First-principles data

r²SCAN run on BaGaGe(10-14) surface (P6_3/mmc), GaGe termination above GaGe and 4 Ba finished: outer atoms move out from slab middle (Ge) = -0.27 Å, outer atoms move out from slab middle (Ga) = -0.30 Å